Simulation summary

harmonic transition-state theory on RPBE//rev-vdW-DF2 gives the reaction Ru(EtCp)(dmpd)* → Ru(cyclo[C(CHCH3)CHCHCHCH])(dmpd)* + H* on Ru(0001) (dmpd: 2,4-dimethylpentadienyl) (remark: an adsorbed state has a lower form, perhaps behind a barrier; the reactant is unbound in this method, so this means little) a log10 of the forward rate constant in s⁻¹ (200 °C) of 7.6, a log10 of the forward rate constant in s⁻¹ (300 °C) of 8.4 and a log10 of the forward rate constant in s⁻¹ (400 °C) of 9.1.
harmonic transition-state theory on r²SCAN+rVV10//rev-vdW-DF2 predicts that SiF4* → SiF3* + F* on Mo(110) precovered with 14.3 Si/nm² (supercell area of 1.12 nm²) (remark: the same calculation in rev-vdW-DF2 missed its lab check on clean surfaces' barriers) has a log10 of the forward rate constant in s⁻¹ (200 °C) of 1.2, a log10 of the forward rate constant in s⁻¹ (300 °C) of 3.0, a log10 of the forward rate constant in s⁻¹ (400 °C) of 4.3, a log10 of the backward rate constant in s⁻¹ (300 °C, per site at unit coverages) of 0.5 and a log10 of the reaction probability per collision from the gas (300 °C) of -9.8.
harmonic transition-state theory on rev-vdW-DF2 gives CCHCHC(C)O(a) → CHCHC(a) + CCO(a) on the rhodium (211) surface (remark: this method missed its lab check on barriers) a log10 of the forward rate constant in s⁻¹ (200 °C) of 2.4, a log10 of the forward rate constant in s⁻¹ (300 °C) of 4.4, a log10 of the forward rate constant in s⁻¹ (400 °C) of 5.8 and a log10 of the backward rate constant in s⁻¹ (300 °C, per site at unit coverages) of 2.3.